Computed values

DFT (PBEsol) run on tetragonal ordered Ta0.5Nb0.5C(110) surface [P4/mmm, no. 123], film thickness 6.7 Å finished: surface energy = 1.78 J/m²
SevenNet-0 (machine-learned potential) run on monoclinic ordered In0.25Ga0.25Al0.5N(010) surface [Cm, no. 8], film thickness 4.8 Å finished: surface energy = 1.60 J/m²